{"compound": "Cs2TeSe2", "space_group": "Imm2", "method": "r²SCAN+rVV10", "static dielectric constant ε0": 19}
{"compound": "Y2OS2", "space_group": "P21/c, #14", "method": "r²SCAN", "static dielectric constant ε0": 17}
{"compound": "FrTaB2O6", "space_group": "Pmn21, #31", "method": "r²SCAN", "static dielectric constant ε0": 14}
{"compound": "AsTe2O6F", "space_group": "Pmn21, #31", "method": "r²SCAN+D4", "static dielectric constant ε0": 15}
{"compound": "Rb2MoSe4", "space_group": "P21/m", "method": "r²SCAN+rVV10", "static dielectric constant ε0": 7}
{"compound": "Ca2WO5", "space_group": "C2/c, #15", "method": "r²SCAN", "static dielectric constant ε0": 32}
{"compound": "KNaAl2S4", "space_group": "I-4", "method": "r²SCAN+rVV10", "static dielectric constant ε0": 8}
{"compound": "KNaSe", "space_group": "Pnma, #62", "method": "r²SCAN+rVV10", "static dielectric constant ε0": 8}
{"compound": "ordered Zr0.5Ti0.5O2", "space_group": "P2/c, #13", "method": "r²SCAN", "static dielectric constant ε0": 29, "experimental value": "Zr0.5Ti0.5O2 (phase not stated): static permittivity 39 (ceramic, cation-ordered, at 8.6 GHz)"}
{"compound": "orthorhombic FeS2", "method": "r²SCAN", "static dielectric constant ε0": 19, "experimental value": "FeS2 (Pa-3): static permittivity 26.31 (infrared reflectivity oscillator fit)"}
{"compound": "alpha-NaVO3", "method": "r²SCAN", "static dielectric constant ε0": 7, "experimental value": "static permittivity 17 (α, single crystal, along Z)"}
{"compound": "ordered ZnSe0.5S0.5", "space_group": "P-4m2, #115", "method": "r²SCAN", "static dielectric constant ε0": 9}